With SCAN+rVV10, we obtain for InMn$_2$Ge (P4/mmm) (remark: doubtful: it relaxed to a cell whose proportions differ from the given one's by over 8%) a formation energy of 0.01 eV per atom.
Calculations on SnCa$_2$Se$_2$S (Imm2) with LDA yield an energy of mixing from Ca2SnS3 and Ca2SnSe3 in the Immm structure of 7.811 meV/atom.